Calculated properties

We ran r²SCAN+rVV10 on Zr(NMe2)4 adsorbed on amorphous Si3N4 with 4.3 NH2 and 4.3 NH per nm² (coverage 0.86 per nm², intact) (remark: partly dissociated, with a bond stretched by over 18%; one small patch, and a learned potential made the glass; the surface is metastable, as it has a lower form; a bond of the surface opens) and found that its shortest bond from adsorbate Zr to surface N is 2.40 Å, its shortest bond from adsorbate N to surface Si is 1.82 Å, its largest change in Zr-N bond length on adsorption is 0.388 Å, its largest change in C-N bond length on adsorption is 0.040 Å and its largest change in C-H bond length on adsorption is -0.012 Å.